Compound & Symmetry & Functional & DOS within ~0.2 eV of E$_{F}$ [states/eV per atom] \\
\hline
Sc$_{2}$AsS & P6$_{3}$/mmc & HSE & 0.387 \\
HfZrNb2Ge2 & I4mm & r²SCAN & 0.453 \\